Simulation summary

crystal	symmetry	theory	density of states N(E) averaged over approximately E$_F$ ± 0.4 eV [states/eV per atom]
Ca$_2$MgNi$_2$	#127	r2SCAN	0.637